First-principles data

* ZrPtCuAl (space group F-43m, cubic), (110) face, film 4.5 angstroms in thickness: DFT-r2SCAN mean nearest-neighbour distance 2.555 Å, slab thickness d between the centres of the outermost atoms 2.561 Å, shortest interatomic distance d_min 2.514 Å
* Ti4InSiC2 (space group P-6m2), (11-20) surface, 6.1 Å film: DFT-r2SCAN mean nearest-neighbour distance 2.184 Å, slab thickness d between the centres of the outermost atoms 4.617 Å, shortest interatomic distance d_min 1.974 Å
* ScPdCu (space group Cmcm, orthorhombic), (100) face, film 8.5 angstroms in thickness: DFT-r2SCAN mean nearest-neighbour distance 2.621 Å, slab thickness d between the centres of the outermost atoms 6.394 Å, shortest interatomic distance d_min 2.556 Å
* FePt8 (space group I4/mmm, tetragonal), (110) face, film 11.7 angstroms in thickness: DFT-r2SCAN mean nearest-neighbour distance 2.686 Å, slab thickness d between the centres of the outermost atoms 9.658 Å, shortest interatomic distance d_min 2.645 Å
* MgY3N, (10-10) surface slab, thickness ≈ 8 Å, indexed as {211} in the underlying cubic cell, Lu substituted for the outermost Y: DFT-PBEsol mean nearest-neighbour distance 2.404 Å, vertical distance between the top and bottom atoms 7.501 Å, substituent–host NN distance in the slab 2.033 Å
* HfTiNi2 (space group P21/m, monoclinic), (100) face, film 14.2 angstroms in thickness: DFT-r2SCAN mean nearest-neighbour distance 2.525 Å, slab thickness d between the centres of the outermost atoms 12.10 Å, shortest interatomic distance d_min 2.452 Å
* WRh2Cu (space group I4/mmm, tetragonal), (100) face, film 7.7 angstroms in thickness: DFT-r2SCAN mean nearest-neighbour distance 2.567 Å, slab thickness d between the centres of the outermost atoms 5.859 Å, shortest interatomic distance d_min 2.515 Å
* K2CuNbSe4 (space group Fddd, orthorhombic), (010) face, film 10.0 angstroms in thickness: DFT-HSE06 mean nearest-neighbour distance 2.628 Å, slab thickness d between the centres of the outermost atoms 9.455 Å, shortest interatomic distance d_min 2.387 Å
* Co3Cu2Al2 (space group R3m, rhombohedral), (11-20) face, film 6.5 angstroms in thickness: DFT-r2SCAN mean nearest-neighbour distance 2.395 Å, slab thickness d between the centres of the outermost atoms 5.832 Å, shortest interatomic distance d_min 2.280 Å
* Zr2C (dizirconium carbide), (001) surface slab, t ≈ 9 Å, outermost Zr atoms replaced with Hf: DFT-PBEsol mean nearest-neighbour distance 2.235 Å, vertical distance between the top and bottom atoms 7.044 Å, substituent–host NN distance in the slab 2.203 Å
* Co5Cu2 (space group Immm), (100) surface, 6.2 Å film: DFT-r2SCAN mean nearest-neighbour distance 2.376 Å, slab thickness d between the centres of the outermost atoms 4.902 Å, shortest interatomic distance d_min 2.272 Å
* HfFePtAl (space group F-43m, cubic), (110) face, film 4.4 angstroms in thickness: DFT-r2SCAN mean nearest-neighbour distance 2.608 Å, slab thickness d between the centres of the outermost atoms 2.373 Å, shortest interatomic distance d_min 2.600 Å